Computed values

PBEsol gives YbCuAs2 [P4/nmm, #129] a formation energy from the elements of -0.7 eV atom⁻¹.
HSE06 gives a N atom occupying an O lattice site (next to 1 Zn) in Sr2ZnO3 [Immm, #71] (1 in 15) a ΔE_sub of 5.1 eV.
r2SCAN gives the (10-10) surface of Sc6Sn2Si [P-62m, #189] (6.6 Å film) an average nearest-neighbor distance of 2.855 Å, a slab thickness between the outermost nuclei of 4.785 Å and a minimum interatomic distance of 2.722 Å.
HSE06 predicts that the (010) surface of AgBi2Se3Cl [P21/m] (10.2 Å film) (remark: doubtful: it includes the strain energy of another functional's geometry) has a γ_surf of 0.4 J m-2.